DFT results

Crystal & Functional & Remark & W-O bond length within the adsorbate [Å] \\
\hline
WOCl3 adsorbed on Si-terminated tetragonal WSi2(112) & rev-vdW-DF2 & the surface itself rearranges; some starts fell apart, so it may be short-lived & 2.12 \\